At the rVV10 level, InB2N3 (Fmm2) shows a formation energy per atom of -0.56 eV/atom.
According to MACE-MPA-0 (machine-learned potential), L11 PtCu (R-3m, no. 166) has a formation energy per atom of -0.17 eV/atom.
At the PBE level, KPt2S3 (R-3m, no. 166) (remark: doubtful: it includes the strain energy of another functional's geometry) shows a formation energy per atom of -0.68 eV/atom.
At the PET-OMAD-S (machine-learned potential) level, Ta2CSi (Pmc21) (remark: doubtful: it relaxed to a cell whose proportions differ from the given one's by over 8%) shows a formation energy per atom of -0.22 eV/atom.
According to LDA, KCrAs (P4/nmm, no. 129) (remark: doubtful: it includes the strain energy of another functional's geometry) has a formation energy per atom of -0.20 eV/atom.
At the PBE level, Ni-diopside (CaNiSi2O6) shows a formation energy per atom of -2.47 eV/atom.
According to PBE+U, Ag2MnSi2O6 (Fdd2) has a formation energy per atom of -2.20 eV/atom.
According to PBE+U, K2Bi2Cr2O7 (C2/m, no. 12) has a formation energy per atom of -1.77 eV/atom.
At the PBE level, SrZrO3 (Imma, no. 74) (remark: doubtful: it includes the strain energy of another functional's geometry) shows a formation energy per atom of -3.25 eV/atom. In the lab, SrZrO3 (Pnma) shows a formation enthalpy of -1767.3 kJ/mol (298 K).
At the r2SCAN+rVV10 level, SnMoSSe3 (P3m1, no. 156) (remark: doubtful: it includes the strain energy of another functional's geometry) shows a formation energy per atom of -0.36 eV/atom.
At the PET-MAD-S 1.6 (machine-learned potential) level, PbSnSbH (Amm2) (remark: doubtful: it includes the strain energy of another functional's geometry) shows a formation energy per atom of 0.35 eV/atom.
According to PBE, InH2F (P4/mmm, no. 123) has a formation energy per atom of -0.67 eV/atom.